Computed values

[HSE06 hybrid DFT] undercoordinated In with one dangling bond, two bonds to As and one to O near the interface of HfO2-capped, In-terminated InAs(001), 0.3 Å into the InAs from interface 1, the upper cation-terminated (001) face of InAs against HfO2, total charge +1, reaction: In-H + H in a bond of the channel → bare In + H2 (remark: one path at one site in one model; the bonds that change differ from those named; not checked against measurements): relative IS energy (reference: neutral dangling bond alone + H2 gas + hole at Ev of InAs) = -0.73 eV, transition-state energy relative to an isolated neutral dangling bond, gas-phase H2 and a hole at the valence-band maximum of InAs = 0.07 eV, final-state energy relative to the isolated neutral dangling bond, gas-phase H2 and a hole at the InAs VBM = -0.84 eV